Calculated properties

bare, unpassivated (0001) surface of the α polymorph of Al₂O₃, surface Al atom (bonded to H and 3 O; 0.6 Å above the adsorbate-free surface's top heavy atom) beside reacted trisilylamine (split into H8NSi3 (on Al and O) and H (on Al)), surface coverage 0.73 nm⁻²
functional: PBEsol ΔSCF on r2SCAN+rVV10 geometries
remark: its lab check passed, but had no case like this; its calibration, in a metal, may not carry over; other products may be lower
binding energy Eb of the aluminum 2p3/2 level with respect to the vacuum level of the surface without adsorbates (calibrated to one measured line): 77.56 eV